Computed values

- MgSc2HfTe6 in Fdd2: r²SCAN+rVV10 shear modulus μ 28 GPa, Young's modulus of elasticity 68 GPa
- KThPt4 in R-3m: DFT-r2SCAN shear modulus μ 40 GPa, Young's modulus of elasticity 108 GPa
- CsZr4Si4Te4 in Cmmm: DFT-r2SCAN shear modulus μ 27 GPa, Young's modulus of elasticity 67 GPa
- K3Mg2Cl7 in I4/mmm: r²SCAN+rVV10 shear modulus μ 15 GPa, Young's modulus of elasticity 39 GPa
- α-PdBi2 in C2/m: DFT-r2SCAN shear modulus μ 20 GPa, Young's modulus of elasticity 54 GPa
- vanadium dioxide fluoride in Pcca: r²SCAN+rVV10 shear modulus μ 28 GPa, Young's modulus of elasticity 73 GPa
- NiGe(OH)6 in P21: r²SCAN+U shear modulus μ 66 GPa, Young's modulus of elasticity 158 GPa
- Hf2Si3As in Cmcm: DFT-r2SCAN shear modulus μ 95 GPa, Young's modulus of elasticity 231 GPa
- MgIn2N2 in R-3m: DFT-r2SCAN shear modulus μ 64 GPa, Young's modulus of elasticity 161 GPa
- NaAgScInO4 in P21/m: DFT-r2SCAN shear modulus μ 41 GPa, Young's modulus of elasticity 110 GPa
- copper(I) orthovanadate in C2/c: r²SCAN+U shear modulus μ 24 GPa, Young's modulus of elasticity 65 GPa
- Y2MgHfTe6 in P-31m: r²SCAN+rVV10 shear modulus μ 20 GPa, Young's modulus of elasticity 49 GPa
- VMnCo2 in Fm-3m: DFT-r2SCAN shear modulus μ 106 GPa, Young's modulus of elasticity 268 GPa
- GaZr4P2Se4 in P2/m: DFT-r2SCAN shear modulus μ 35 GPa, Young's modulus of elasticity 81 GPa
- Zr8O2N in P-3m1: DFT-r2SCAN shear modulus μ 39 GPa, Young's modulus of elasticity 107 GPa
- BaSc31S32 in Pm: DFT-r2SCAN shear modulus μ 39 GPa, Young's modulus of elasticity 94 GPa
- Ca8AuB5N10 in P4/mmm: DFT-r2SCAN shear modulus μ 31 GPa, Young's modulus of elasticity 82 GPa
- KBaNiUO6 in P4/nmm: r²SCAN+U shear modulus μ 62 GPa, Young's modulus of elasticity 157 GPa
- Sc2Mg3Sn3 in P63/mcm: DFT-r2SCAN shear modulus μ 33 GPa, Young's modulus of elasticity 83 GPa
- KLu2Sc3Ir4Au2 in P4/mmm: DFT-PBEsol shear modulus μ 45 GPa, Young's modulus of elasticity 118 GPa
- CaTe2O2F10 in P-1: r²SCAN+rVV10 shear modulus μ 9 GPa, Young's modulus of elasticity 22 GPa
- Li2Ta5Os3Ir3Al2Sn3 in C2: DFT-r2SCAN shear modulus μ 101 GPa, Young's modulus of elasticity 260 GPa
- GdPaO4 in I41/amd: DFT-r2SCAN shear modulus μ 83 GPa, Young's modulus of elasticity 221 GPa
- CuAlSiTe4 in I-4: r²SCAN+rVV10 shear modulus μ 24 GPa, Young's modulus of elasticity 60 GPa
- Ba5W4O15 in P-3m1: DFT-r2SCAN shear modulus μ 72 GPa, Young's modulus of elasticity 185 GPa
- Hf5W3O19 in C2: DFT-r2SCAN shear modulus μ 75 GPa, Young's modulus of elasticity 188 GPa
- Ba8Sr7Ca8GdTaMo7O48 in P1: DFT-r2SCAN shear modulus μ 57 GPa, Young's modulus of elasticity 149 GPa
- Y2Mn3Al9 in Cmcm: DFT-r2SCAN shear modulus μ 65 GPa, Young's modulus of elasticity 159 GPa
- Sr3Fe2O6 in Cc: r²SCAN+U shear modulus μ 44 GPa, Young's modulus of elasticity 115 GPa
- Sc2Ti6N7 in Fm-3m: DFT-r2SCAN shear modulus μ 169 GPa, Young's modulus of elasticity 409 GPa
- W2GaB2 in Pmmn: DFT-r2SCAN shear modulus μ 173 GPa, Young's modulus of elasticity 430 GPa
- Zr7RhInAl in P4/mmm: DFT-PBEsol shear modulus μ 51 GPa, Young's modulus of elasticity 132 GPa